First-principles data

According to PBEsol, Ni2SiTi in No. 194 (remark: without LO-TO splitting) has a highest optical phonon frequency at Γ of 400 cm⁻¹.

At the HSE06 level, LaLuO8Ta2 in No. 5 shows an E_form of -3.34 eV/atom.